Crystal  System  Method  Remark  Result
otherwise H-saturated Si(110)  reaction SiCl4(g) → SiCl3* + Cl* (dissociative adsorption) at two top atoms that surface each other across a trough (bare Si and bare Si), cell cross-section 1.25 nm² parallel to the surface  r²SCAN+rVV10  not checked against measurements  precursor-state adsorption energy before reaction (negative = bound) -0.32 eV; reaction energy ΔE, separated reactants → product -2.21 eV
bare α-quartz SiO2(0001), closed by siloxane bridges  etch step (*O)4Si + H2O(g) → (*O)3Si(OH) + *OH (H2O breaking the Si-O back bond), 1.44 nm² cell  r²SCAN+rVV10  not checked against measurements  adsorption energy of the pre-reaction complex (negative if exothermic) -0.20 eV; ΔE (separated reactants → product) 1.71 eV; E(product) − E(separated reactants) at the best site found 1.51 eV